BeS2Se2Zn3 [R3m, No. 160], (11-20) face, 7.6 Å film by HSE06 -> ⟨d_NN⟩ 2.245 Å, geometric slab thickness excluding atomic radii 6.512 Å, separation of the closest pair of atoms 2.006 Å
Au2La8Pt, slab cut parallel to the (110) plane, about 10 Å thick (on the ordered crystal's own axes), with Y for the outermost La by PBEsol -> ⟨d_NN⟩ 2.939 Å, out-of-plane distance between the outermost atoms 9.102 Å, d_NN between a substituted site and the rest of the film 2.714 Å
L12 FeNi3, (311) face, 6.3 Å film by PBEsol -> ⟨d_NN⟩ 2.375 Å, geometric slab thickness excluding atomic radii 5.003 Å, separation of the closest pair of atoms 2.362 Å
Sn2Ge3SeTe4 [Imm2], (100) surface, 8.4 Å film by PBEsol -> ⟨d_NN⟩ 2.762 Å, geometric slab thickness excluding atomic radii 6.788 Å, separation of the closest pair of atoms 2.585 Å
AsPSr2Zn [Cmc2_1, No. 36], (110) face, 16.3 Å film by HSE06 -> ⟨d_NN⟩ 2.660 Å, geometric slab thickness excluding atomic radii 16.26 Å, separation of the closest pair of atoms 2.354 Å
As5LaY4 [C2/m, No. 12], (100) face, 11.9 Å film by r2SCAN -> ⟨d_NN⟩ 2.790 Å, geometric slab thickness excluding atomic radii 10.75 Å, separation of the closest pair of atoms 2.676 Å
Co2Fe2Pd [I4/mmm, No. 139], (110) face, 7.9 Å film by PBEsol -> ⟨d_NN⟩ 2.365 Å, geometric slab thickness excluding atomic radii 5.934 Å, separation of the closest pair of atoms 2.282 Å
MnP-type PW [Pnma, No. 62], (010) face, 4.8 Å film by r2SCAN -> ⟨d_NN⟩ 2.379 Å, geometric slab thickness excluding atomic radii 3.486 Å, separation of the closest pair of atoms 2.354 Å
AsS2Y3 [P-3m1, No. 164], (10-10) face, 10.2 Å film by r2SCAN -> ⟨d_NN⟩ 2.712 Å, geometric slab thickness excluding atomic radii 8.942 Å, separation of the closest pair of atoms 2.611 Å
Co6W7 [R-3m, No. 166], (10-11) face, 4.1 Å film by r2SCAN -> ⟨d_NN⟩ 2.397 Å, geometric slab thickness excluding atomic radii 3.238 Å, separation of the closest pair of atoms 2.316 Å
Si2Te3 [P-31m, No. 162], two-dimensional (2D) nanosheet, 3 layers by r²SCAN+rVV10 -> ⟨d_NN⟩ 2.533 Å, out-of-plane distance between the outermost atoms 17.79 Å, average spacing between neighboring layers 7.078 Å
CoNi5 [P2/m, No. 10], (001) face, 6.0 Å film by PBEsol -> ⟨d_NN⟩ 2.417 Å, geometric slab thickness excluding atomic radii 3.947 Å, separation of the closest pair of atoms 2.415 Å